DFT results

Sn2VF6 (C2/m) was studied in r²SCAN+U+rVV10, where its conduction-band effective mass 4° off the bc-plane normal equals 0.59 m₀, its electron effective mass along b equals 0.78 m₀ and its electron effective mass at 4° from the c axis equals 1.8 m₀.